Calculated properties

| crystal | space group | case | functional | remark | IP [eV] |
|---|---|---|---|---|---|
| K2CdGeSe4 | - | (100) surface slab, slab thickness of about 8 Å, surface indexed in the ordered cell | DFT (LDA) | - | 5.63 |
| sodium tin bromide (NaSnBr3) | Cmc21 | two-dimensional (2D) nanosheet, 2-layer-thick film | r²SCAN+rVV10 | - | 6.47 |
| CuGaOS | P21/c | (001) face, 5.9 Å thick | DFT (r2SCAN) | - | 5.97 |
| Tl2PdClBr3 | Amm2 | (010) face, 15.2 Å thick | hybrid DFT (HSE06) | - | 5.79 |
| BaMgAsH | P3m1 | (11-20) face, 6.8 Å thick | DFT (r2SCAN) | - | 4.14 |
| MgZn2S3 | Imm2 | (010) surface, 17.4 Å film | LAK | - | 6.86 |
| InPO4 | I-4 | (100) face, 5.2 Å thick | hybrid DFT (HSE06) | - | 9.36 |
| InB3N4 | P3m1 | (11-20) face, 6.9 Å thick | HSE12s | doubtful: this k-mesh is coarse for a metal | 5.37 |
| Sr2HgAsSb | Cmc21 | (010) face, 16.7 Å thick | DFT (PBEsol) | - | 2.66 |
| rubidium magnesium manganese chloride (RbMgMnCl6) | C2 | (100) face, 13.0 Å thick | r²SCAN+rVV10 | - | 7.18 |
| MgCdSSe | Pmn21 | (100) face, 10.4 Å thick | HSEsol | - | 6.63 |
| Zn5SSe2Te2 | I-4m2 | (100) surface, 6.1 Å film | DFT (r2SCAN) | - | 5.39 |
| SiP | R-3m | two-dimensional (2D) nanosheet, 3-layer-thick film | HISS | - | 5.93 |
| BaYNO | Pca21 | (100) face, 10.7 Å thick | mBEEF | - | 2.85 |
| TeSe2 | R-3m | two-dimensional (2D) nanosheet, 3-layer-thick film | rVV10 | - | 5.69 |
| rubidium cobalt nickel sulfide (Rb2Co2NiS4) | Fmmm | (110) face, 4.9 Å thick | DFT (r2SCAN) | - | 2.80 |